First-principles data

Rb2PdH2 [I4/mmm] | HSE06 | a-axis lattice constant: 4.343 Å | lattice parameter c: 12.88 Å | crystallographic density D_x: 3.820 g/cm3 | average nearest-neighbor distance: 2.214 Å | mean nearest-neighbour (NN) distance of rubidium for a coordination number of 5: 3.054 Å
rhombohedral Al [R3̄m], (101̄0)-oriented surface, 10.7 Å film | HSE06 | workfunction: 4.19 eV; vs expt.: Al (phase not stated): work function 4.28 eV (polycrystal or average over low-index faces)
tetragonal Sn₃La₄Sr₂O₂ [I4/mmm], (101)-oriented surface, 9.7 Å film | vdW-DF-C09 | workfunction: 2.04 eV
triclinic Pd₅Fe₂ [P1̄] | PBEsol | D(E) averaged from about 0.4 eV below to about 0.4 eV above E_F: 0.842 states/eV per atom | spin polarisation near the Fermi level: -55.07 % | largest local magnetic moment (spin contribution): 3.196 μ_B
tetragonal PtRu₄Sc₅ [P4/mmm] | LDA (remark: doubtful: it includes the strain energy of another functional's geometry) | ΔH_f: -0.72 eV/atom
tetragonal ThCs₂Br₅I [I4mm], neutral iodine self-interstitial, 36-atom cell, from the pure elements | r²SCAN+D3(BJ)-ATM (remark: doubtful: it includes the strain energy of another functional's geometry) | formation energy E_f: 0.80 eV
Nb2CSe2 [R-3m], sheet, 3 layers | r²SCAN+D3(BJ) | average nearest-neighbor distance: 2.392 Å | thickness excluding van der Waals radii: 23.97 Å | average layer spacing d_avg: 9.041 Å
LaBi3 [I4/mmm] | PBEsol | ΔH_f: -0.57 eV/atom